First-principles data

With transition-state theory on r2SCAN+rVV10, we obtain for MoCl5 adsorbed on a full inhibitor layer of isopropanol (bound by iPrOH → C3H7O* + ½ H2; 5.0 per nm²) on clean TiN(100) surface (in-plane cell area 1.78 nm²) (remark: not checked against measurements; each molecule is taken to wait as the bound ion; the adsorbed precursor is ionized, so this holds only at about one per cell; with estimated vibrations) an Arrhenius E_des for intact molecular desorption at 400 °C of 2.00 eV, a log₁₀ of the Arrhenius prefactor for desorption of the intact molecule, in s⁻¹, at 400 °C of 16.8, a log10 of the rate constant for non-dissociative desorption in s⁻¹ at 250 °C of -2.5, a log10 of the rate constant for non-dissociative desorption in s⁻¹ at 400 °C of 1.9 and a log10 of the rate constant for non-dissociative desorption in s⁻¹ at 550 °C of 4.6. With transition-state theory on optB88-vdW//r2SCAN+rVV10, we obtain for the reaction WOCl4 → WOCl3* + Cl* at a full inhibitor layer of (dimethylamino)trimethylsilane (bound by SiMe3(NMe2) → SiC5H14N* + ½ H2; 2.0 per nm²) on bare W(110) surface (1.48 nm² surface unit cell, gas-phase pressure of 10 Pa) (remark: not checked against measurements; from a constrained structure, not a true saddle; may include the layer's own decomposition; other bonds change too; with estimated vibrations) a lg(r_net / s⁻¹) per site, competing pathways excluded, T = 250 °C of 4.1, a lg(r_net / s⁻¹) per site, competing pathways excluded, T = 400 °C of 4.0 and a lg(r_net / s⁻¹) per site, competing pathways excluded, T = 550 °C of 4.0.